Calculated properties

Q: What does DFT (r2SCAN) give for CoAl [Pm-3m] (under a constant hydrostatic pressure of 4 GPa, in shear on (110) along [001], other stresses relaxed, stress and strain counted from the hydrostatic state) (remark: run without spin, though a magnetic state lies lower at the highest stress)?
A: The smallest cobalt–aluminum separation at maximum stress between atoms that were neighbours at zero strain is 2.28 Å, the longest Co-Al distance at maximum stress among pairs that are neighbours in the undeformed lattice is 2.88 Å, the shortest Co–Co bond length at peak stress among bonds present in the unstrained crystal is 2.76 Å, the maximum Co-Co distance at maximum stress among pairs that are neighbors at zero strain is 2.95 Å, the shortest Al–Al bond length at peak stress among bonds present in the unstrained crystal is 2.76 Å and the maximum Al-Al distance at maximum stress among pairs that are neighbors at zero strain is 2.95 Å.